First-principles data

- W diffusing along the (11-21)[1-100] STGB of hcp Ru: PBEsol (remark: the same calculation in r2SCAN missed its lab check) energy of substitutional W above the most favourable W configuration there 0.00 eV, energy of the W–vacancy pair on the Ru lattice sites above the W ground-state configuration there 1.95 eV